Simulation summary

Q: What does ωB97X-D3(BJ) give for gaseous Si(OH)(OtBu)3⁺ (doublet, cation of: tris(tert-butoxy)(hydroxy)silane)?
A: The Hirshfeld partial charge on silicon is 0.58 e, the charge on the hydroxy group from Hirshfeld population analysis is -0.09 e, the least positive Hirshfeld charge on one tert-butoxo ligand is 0.00 e, the most positive Hirshfeld charge on one tert-butoxo ligand is 0.51 e, the integrated spin density on the Si atom (Hirshfeld partitioning) is 0.02 and the Hirshfeld spin density on the hydroxide ligand is 0.00.

Q: What does ωB97X-D3(BJ) give for gaseous SiCl3(dmae)⁻ (doublet, anion of: trichloro(2-dimethylaminoethoxy)silane)?
A: The Hirshfeld partial charge on silicon is 0.23 e, the least positive chlorine partial atomic charge (Hirshfeld) is -0.34 e, the highest net charge on an individual chlorine atom from Hirshfeld population analysis is -0.26 e, the Hirshfeld charge on the 2-dimethylaminoethoxo ligand is -0.29 e, the integrated spin density on the Si atom (Hirshfeld partitioning) is 0.52 and the min. Hirshfeld spin on one Cl atom is 0.07.

Task: estimate the ωB97X-D3(BJ) result for gaseous SiH2(OH2)⁺ (doublet, cation of: aquadihydridosilicon).
Answer: Hirshfeld partial charge on silicon 0.54 e, Hirshfeld partial charge of each terminal H ligand at the Si center -0.01 e, Hirshfeld charge on the aqua ligand 0.48 e, integrated spin density on the Si atom (Hirshfeld partitioning) 0.81, unpaired spin population on each terminal H of the central Si from Hirshfeld analysis 0.07 and Hirshfeld spin population on the aqua ligand 0.06

Q: What does ωB97X-D3(BJ) give for gaseous SiMe2(NCO)⁺ (singlet, cation of: (isocyanato)dimethylsilicon)?
A: The Hirshfeld partial charge on silicon is 0.75 e, the Hirshfeld group charge of each methyl ligand is 0.12 e and the Hirshfeld charge on the isocyanato ligand is 0.02 e.

Q: What does ωB97X-D3(BJ) give for gaseous SiF(OMe) (name: fluoro(methoxo)silicon)?
A: The Hirshfeld partial charge on silicon is 0.35 e, the Hirshfeld partial charge on fluorine is -0.22 e and the Hirshfeld charge on the methoxy ligand is -0.13 e.

Q: What does ωB97X-D3(BJ) give for gaseous SiMe(NH2)⁺ (doublet, cation of: amido(methyl)silicon)?
A: The Hirshfeld partial charge on silicon is 0.71 e, the total Hirshfeld charge of the methyl group is 0.15 e, the q_Hirshfeld(NH2 ligand) is 0.14 e, the integrated spin density on the Si atom (Hirshfeld partitioning) is 0.76, the Hirshfeld-partitioned spin population of the methyl fragment is 0.17 and the sum of Hirshfeld atomic spin populations over the amido ligand is 0.07.

Q: What does ωB97X-D3(BJ) give for gaseous Si(tBu)Cl2 (name: (tert-butyl)dichlorosilicon)?
A: The Hirshfeld partial charge on silicon is 0.28 e, the total Hirshfeld charge of the C(CH₃)₃ moiety is -0.02 e, the Hirshfeld partial charge on each chlorine atom is -0.13 e, the integrated spin density on the Si atom (Hirshfeld partitioning) is 0.68, the Hirshfeld spin population on the tert-butyl ligand is 0.13 and the Hirshfeld spin density on each chlorine atom is 0.10.